compound & case & theory & remark & result \\
\hline
clean Ru(0001) surface & isopropoxodimethylaluminium adsorbed on a full inhibitor layer of aniline (bound by aniline → C6H6N* + ½ H2; 1.9 per nm²), supercell area of 1.57 nm² & transition-state theory on optB88-vdW//r2SCAN+rVV10 & not checked against measurements; with estimated vibrations & Arrhenius activation energy of molecular desorption (250 °C) 1.84 eV; log10 of the rate constant of molecular desorption in s⁻¹ (150 °C) -2.4; log10 of the rate constant of molecular desorption in s⁻¹ (250 °C) 1.9; log10 of the rate constant of molecular desorption in s⁻¹ (350 °C) 4.7 \\
amorphous Si3N4 with 4.3×10¹⁴ cm⁻² NH2 and 4.3×10¹⁴ cm⁻² NH & (2,4-dimethylpentadienyl)(ethylcyclopentadienyl)ruthenium adsorbed on a full inhibitor layer of acetylacetone (enol) (bound by Hacac + NH2* → C5H7O2* + NH3; 3.4 per nm²), less one molecule per cell,, supercell area of 1.16 nm² & transition-state theory on HSE06-D3(BJ)//r2SCAN+rVV10 & not checked against measurements; crowded by its periodic images; one patch of a glass that a learned potential made; the slab has a lower form; with estimated vibrations & Arrhenius activation energy of molecular desorption (250 °C) 0.78 eV; log10 of the rate constant of molecular desorption in s⁻¹ (150 °C) 9.6; log10 of the rate constant of molecular desorption in s⁻¹ (250 °C) 11.4; log10 of the rate constant of molecular desorption in s⁻¹ (350 °C) 12.6 \\
amorphous SiO2 with 4.1 OH/nm² & (cyclopentadienyl)tris(dimethylamido)hafnium adsorbed on a full inhibitor layer of benzotriazole (bound by benzotriazole + OH* → C6H4N3* + H2O; 2.1 per nm²), less one molecule per cell,, supercell area of 1.45 nm² & transition-state theory on ωB97M-V//r2SCAN+rVV10 & not checked against measurements; one patch of a glass that a learned potential made; the reference layer relaxed to a lower form; the slab has a lower form; with estimated vibrations & Arrhenius activation energy of molecular desorption (250 °C) 0.99 eV; log10 of the rate constant of molecular desorption in s⁻¹ (150 °C) 7.3; log10 of the rate constant of molecular desorption in s⁻¹ (250 °C) 9.6; log10 of the rate constant of molecular desorption in s⁻¹ (350 °C) 11.1 \\
amorphous HfO2 with 6.7 OH/nm² & tetrakis(tert-butoxo)hafnium adsorbed, supercell area of 2.39 nm² & transition-state theory on HSE06-D3(BJ)//r2SCAN+rVV10 & not checked against measurements; one patch of a glass that a learned potential made & Arrhenius activation energy of molecular desorption (250 °C) 2.40 eV; log10 of the rate constant of molecular desorption in s⁻¹ (150 °C) -3.2; log10 of the rate constant of molecular desorption in s⁻¹ (250 °C) 2.3; log10 of the rate constant of molecular desorption in s⁻¹ (350 °C) 6.0; log10 of the rate constant of molecular desorption in s⁻¹ (450 °C) 8.6 \\
amorphous Al2O3 with 7.2 OH/nm² & Mo(CO)6 adsorbed on a full inhibitor layer of acetylacetone (enol) (bound by Hacac + OH* → C5H7O2* + H2O; 3.6 per nm²), supercell area of 1.11 nm² & transition-state theory on HSE06-D3(BJ)//r2SCAN+rVV10 & not checked against measurements; one patch of a glass that a learned potential made; the slab has a lower form; with estimated vibrations & Arrhenius activation energy of molecular desorption (250 °C) 0.39 eV; log10 of the rate constant of molecular desorption in s⁻¹ (150 °C) 11.8; log10 of the rate constant of molecular desorption in s⁻¹ (250 °C) 12.7 \\
clean Mo(110) surface & triethylaluminium adsorbed, supercell area of 1.12 nm² & transition-state theory on optB88-vdW//r2SCAN+rVV10 & not checked against measurements & Arrhenius activation energy of molecular desorption (250 °C) 2.21 eV; log10 of the rate constant of molecular desorption in s⁻¹ (150 °C) -6.5; log10 of the rate constant of molecular desorption in s⁻¹ (250 °C) -1.4; log10 of the rate constant of molecular desorption in s⁻¹ (350 °C) 2.0; log10 of the rate constant of molecular desorption in s⁻¹ (450 °C) 4.4 \\
clean W(110) surface & MoCl5 adsorbed on a full inhibitor layer of bis(dimethylamino)dimethylsilane (bound by SiMe2(NMe2)2 → SiC4H12N* + C2H6N*; 1.3 per nm²), supercell area of 1.48 nm² & transition-state theory on optB88-vdW//r2SCAN+rVV10 & not checked against measurements; the adsorbed precursor is ionized, so this holds only at about one per cell; with estimated vibrations & Arrhenius activation energy of molecular desorption (400 °C) 1.70 eV; log10 of the rate constant of molecular desorption in s⁻¹ (250 °C) 0.4; log10 of the rate constant of molecular desorption in s⁻¹ (400 °C) 4.1; log10 of the rate constant of molecular desorption in s⁻¹ (550 °C) 6.4 \\
TiN (100), bare & (1-ethyl-1,4-cyclohexadiene)(ethylbenzene)ruthenium adsorbed on a full inhibitor layer of aniline (bound by aniline → C6H6N* + ½ H2; 4.5 per nm²), less one molecule per cell,, supercell area of 1.78 nm² & transition-state theory on r2SCAN+rVV10 & not checked against measurements; its electronic state is in doubt; with estimated vibrations & Arrhenius activation energy of molecular desorption (250 °C) 0.75 eV; log10 of the prefactor of molecular desorption in s⁻¹ (250 °C) 19.1; log10 of the rate constant of molecular desorption in s⁻¹ (150 °C) 10.2; log10 of the rate constant of molecular desorption in s⁻¹ (250 °C) 11.9; log10 of the rate constant of molecular desorption in s⁻¹ (350 °C) 13.0 \\
bare Ge(100), with buckled dimers (p(2×2)) & Ge2H6 adsorbed, 1.28 nm² cell & transition-state theory on rev-vdW-DF2//r2SCAN+rVV10 & this method missed its lab check on desorption & Arrhenius activation energy of molecular desorption (250 °C) 0.41 eV; log10 of the rate constant of molecular desorption in s⁻¹ (150 °C) 11.0; log10 of the rate constant of molecular desorption in s⁻¹ (250 °C) 12.0; log10 of the rate constant of molecular desorption in s⁻¹ (350 °C) 12.6; log10 of the rate constant of molecular desorption in s⁻¹ (450 °C) 13.0 \\
θ-TaN(0001), with a full layer of NH in the places of the next N & HfCl4 adsorbed, 0.89 nm² cell & transition-state theory on optB88-vdW//r2SCAN+rVV10 & not checked against measurements; its electronic state is in doubt & Arrhenius activation energy of molecular desorption (250 °C) 1.18 eV; log10 of the rate constant of molecular desorption in s⁻¹ (150 °C) 3.6; log10 of the rate constant of molecular desorption in s⁻¹ (250 °C) 6.3; log10 of the rate constant of molecular desorption in s⁻¹ (350 °C) 8.1; log10 of the rate constant of molecular desorption in s⁻¹ (450 °C) 9.3 \\
amorphous WO3, OH coverage 4.1 nm⁻² (native WOx model) & (cyclopentadienyl)trimethoxohafnium adsorbed, supercell area of 1.46 nm² & transition-state theory on r2SCAN+rVV10 & not checked against measurements; a structure isn't fully relaxed; one patch of a glass that a learned potential made; the adsorbed molecule has a nearly broken bond & Arrhenius activation energy of molecular desorption (250 °C) 1.89 eV; log10 of the prefactor of molecular desorption in s⁻¹ (250 °C) 22.8; log10 of the rate constant of molecular desorption in s⁻¹ (150 °C) 0.3; log10 of the rate constant of molecular desorption in s⁻¹ (250 °C) 4.6; log10 of the rate constant of molecular desorption in s⁻¹ (350 °C) 7.5; log10 of the rate constant of molecular desorption in s⁻¹ (450 °C) 9.6 \\
bare Cu(111) & tetrakis(dimethylamido)hafnium adsorbed on a full inhibitor layer of acetylacetone (enol) (bound by Hacac → C5H7O2* + ½ H2; 2.7 per nm²), 1.48 nm² cell & transition-state theory on r2SCAN+rVV10 & not checked against measurements; includes a rearrangement of the surface; the inhibitors move aside, over an unknown barrier; with estimated vibrations & Arrhenius activation energy of molecular desorption (250 °C) 1.06 eV; log10 of the prefactor of molecular desorption in s⁻¹ (250 °C) 22.3; log10 of the rate constant of molecular desorption in s⁻¹ (150 °C) 9.6; log10 of the rate constant of molecular desorption in s⁻¹ (250 °C) 12.1 \\
amorphous InGaZnO4 with 6.9 OH/nm² & Mo(CO)6 adsorbed, supercell area of 1.16 nm² & transition-state theory on ωB97M-V//r2SCAN+rVV10 & not checked against measurements; one patch of a glass that a learned potential made; the slab has a lower form & Arrhenius activation energy of molecular desorption (250 °C) 0.66 eV; log10 of the rate constant of molecular desorption in s⁻¹ (150 °C) 9.1; log10 of the rate constant of molecular desorption in s⁻¹ (250 °C) 10.6; log10 of the rate constant of molecular desorption in s⁻¹ (350 °C) 11.6; log10 of the rate constant of molecular desorption in s⁻¹ (450 °C) 12.4 \\
clean Co(0001) surface & tricarbonyl(trimethylenemethane)ruthenium adsorbed on a full inhibitor layer of acetylacetone (enol) (bound by Hacac → C5H7O2* + ½ H2; 2.7 per nm²), less one molecule per cell,, supercell area of 1.47 nm² & transition-state theory on rev-vdW-DF2//r2SCAN+rVV10 & not checked against measurements; the inhibitors move aside, over an unknown barrier; with estimated vibrations & Arrhenius activation energy of molecular desorption (250 °C) 2.21 eV; log10 of the rate constant of molecular desorption in s⁻¹ (150 °C) -8.1; log10 of the rate constant of molecular desorption in s⁻¹ (250 °C) -3.1; log10 of the rate constant of molecular desorption in s⁻¹ (350 °C) 0.3 \\